Computed values

| Crystal | Case | Theory | Remark | Soft-mode share of the ionic permittivity along a | Soft-mode share of the ionic permittivity along b |
|---|---|---|---|---|---|
| perovskite SrTiO3 with 1 Zn for Ti and 2 Ta for Ti in 8 formula units | lowest arrangement found, stress-free, space group P1, pseudocubic axes a ≤ b ≤ c | DFT-LDA | the same calculation in r2SCAN+rVV10 missed its lab check; the cell is polar, so this may be a frozen ferroelectric's response; its symmetry isn't settled; omits the quantum motion that keeps real SrTiO3 non-polar | 0.22 | 0.42 |